We ran r²SCAN+rVV10 on KTl2PrI6 (R3) and found that its effective mass of electrons in the (001) plane is 4.4 m0 and its electron effective mass along [001] is 2.1 m0. When CaSnTeO6 (P312) is calculated with r²SCAN shifted to the HSE06 gap, the n⊥c (λ = 589 nm) is 1.86 and the refractive index along the c axis at 589 nm is 1.79. When Cr3PdP4 (Pm) is calculated with r2SCAN, the mean atomic volume is 14.0 Å^3/atom. We ran r2SCAN on Y2MgRh5B2 (P4/mbm) and found that its interband part of Im ε(ω) at a photon energy of 0.5 eV is 82, its interband part of Im ε(ω) at a photon energy of 0.75 eV is 28, its interband part of Im ε(ω) at a photon energy of 1 eV is 20, its interband part of Im ε(ω) at a photon energy of 1.25 eV is 19, its interband part of Im ε(ω) at a photon energy of 1.5 eV is 18 and its interband part of Im ε(ω) at a photon energy of 2 eV is 19. We ran r2SCAN on SrYGe3 (Cmcm) and found that its interband part of Im ε(ω) at a photon energy of 0.5 eV is 25, its interband part of Im ε(ω) at a photon energy of 0.75 eV is 28, its interband part of Im ε(ω) at a photon energy of 1 eV is 28, its interband part of Im ε(ω) at a photon energy of 1.25 eV is 23, its interband part of Im ε(ω) at a photon energy of 1.5 eV is 21 and its interband part of Im ε(ω) at a photon energy of 2 eV is 15. We ran r2SCAN on CsSr4(BO3)3 (Ama2) and found that its electron effective mass along b is 0.66 m0, its electron effective mass along [001] is 1.0 m0 and its electron effective mass along a is 7.2 m0. We ran r2SCAN on LaYCo2 (Pmc21) and found that its mean atomic volume is 23.1 Å^3/atom. We ran HSE06 on Ba2AgGaN (P21/m) and found that its theoretical VBM–CBM gap is 0.00 eV.